{"compound": "monoclinic Mg2Pt2Zn3", "space_group": "C2/m, No. 12", "method": "r2SCAN", "interband contribution to ε2 at 3 eV": 7.6, "interband contribution to ε2 at 5 eV": 4.9}
{"compound": "orthorhombic TiTc4Al", "space_group": "Cmmm, No. 65", "method": "r2SCAN", "interband contribution to ε2 at 3 eV": 38, "interband contribution to ε2 at 5 eV": 13}